DFT results

[G0W0 and the Wannier-Mott model, for the lowest exciton, which may be dark or indirect] KSi2P3 (C2/c), on the r2SCAN structure (remark: estimated for the indirect exciton, with the direct one at 1.98 eV, and with the binding by the Wannier–Mott model): calculated optical gap = 1.88 eV